Calculated properties

compound, space group, system, theory, remark, result
trigonal HfZrS3Se, P3m1, "I substituting for S (site 1 of 3), 1-in-12 replacement", r2SCAN, "doubtful: the moment doesn't fit the electron count, so bands are partly filled on this k-mesh", total spin moment per cell 0.556 μB; maximum local spin moment 0.098 μB
BaSrTi2O6, Pm, "neutral O vacancy (site 1 of 4), 30-atom cell", PBEsol, "doubtful: the moment doesn't fit the electron count, so bands are partly filled on this k-mesh", total spin moment per cell 0.901 μB; maximum local spin moment 0.126 μB
orthorhombic ZrTiO4 (zirconium titanate), Pmc21, "N substituting for O (next to 1 Ti and 2 Zr), 1-in-16 replacement", PBEsol, -, total spin moment per cell 1 μB; maximum local spin moment 0.495 μB
InAlPSb, P3m1, "neutral P vacancy, 36-atom cell", vdW-DF-cx, doubtful, total spin moment per cell 0.160 μB; maximum local spin moment 0.021 μB
hexagonal BN (boron nitride), P-6m2, "neutral vacant B site (site 2 of 2), supercell of 48 atoms", rVV10, -, total spin moment per cell 3 μB; maximum local spin moment 0.405 μB
InAl3Ga2N6, Cm, "Zn substituting for In, 1 in 4", HSE03, -, total spin moment per cell 1 μB; maximum local spin moment 0.277 μB
trigonal CdAs2O6 (cadmium metaarsenate), P-31m, "neutral vacant As site, supercell of 27 atoms", PBEsol, -, total spin moment per cell 5 μB; maximum local spin moment 0.405 μB
orthorhombic SrCaSi, Pnma, "neutral vacant Sr site, supercell of 24 atoms", r2SCAN, -, total spin moment per cell 1.92 μB; maximum local spin moment 0.168 μB
hexagonal HgS (mercury sulfide), P63mc, "As substituting for S (site 1 of 3), 1-in-18 replacement", r2SCAN+rVV10, "doubtful: the moment doesn't fit the electron count, so bands are partly filled on this k-mesh", total spin moment per cell 0.555 μB; maximum local spin moment 0.081 μB
hexagonal InGa2N3, P63mc, "neutral vacant Ga site (site 1 of 2), supercell of 36 atoms", PBEsol, "doubtful: the moment doesn't fit the electron count, so bands are partly filled on this k-mesh", total spin moment per cell 2.759 μB; maximum local spin moment 0.621 μB
willemite-II silicon nitride, I-43d, "C substituting for N, 1-in-16 replacement", PBE, doubtful, total spin moment per cell 1 μB
rhombohedral LaYO3 (lanthanum yttrium oxide), R32, "Sr substituting for Y, 1-in-6 replacement", r2SCAN+rVV10, -, total spin moment per cell 1 μB; maximum local spin moment 0.143 μB